Simulation summary

| Formula | Space group | Case | Method | Remark | Result |
|---|---|---|---|---|---|
| ordered Hg0.4Zn0.6S0.4Te0.6 | Imm2 | (010) surface, 6.4 Å film | r2SCAN | - | E_vac − E_CBM 4.16 eV |
| SrPtTeO6 | P312 | (11-20) surface, 10.5 Å film | HSE06 | - | E_vac − E_CBM 4.58 eV |
| barium iridium trioxide (BaIrO3) | P63mc | (10-10) surface, 19.8 Å film | HSEsol | - | DOS within ~0.2 eV of EF 0.305 states/eV per atom |
| CaSc4Zn5 | P4/mmm | (110) surface, 7.1 Å film | LDA | - | DOS within ~0.2 eV of EF 1.001 states/eV per atom |
| Li2RaSiS4 | I-42m | (100) surface, 9.9 Å film | r2SCAN | - | E_vac − E_VBM 6.06 eV |
| Cd2Zn2S3Se | Amm2 | In substituting for Zn, 1 in 8 | PBEsol | - | ΔE_sub 1.25 eV |
| ordered Mg0.4Zn0.6S | I-4m2 | (100) surface, 7.7 Å film | r2SCAN | - | surface energy per unit area 0.58 J/m^2 |
| SrMgSn | Pnma | (100) surface, 8.1 Å film | PBEsol | - | workfunction 4.07 eV |
| ordered YSc0.5In0.5N2 | Pmm2 | Ti(In), 1 in 4 | LDA | doubtful | cell spin magnetic moment 0.000 Bohr magnetons; largest on-site spin moment 0.000 Bohr magnetons |
| BaZrN2 | P4/nmm | (100) surface, 10.3 Å film | HSE06 | - | E_vac − E_CBM 1.19 eV |
| rock-salt InSe | Fm-3m | - | SCAN | - | DOS within ~0.4 eV of EF 0.435 states/eV per atom |
| Sr2La2O5 | Cmce | - | HSE06 | - | lattice constant a 12.24 Å; cell length b 6.813 Å; c-axis lattice parameter 6.849 Å; D_calc 6.199 g/cm3; avg. NN distance rNN 2.394 Å; separation of the closest pair of atoms 2.336 Å |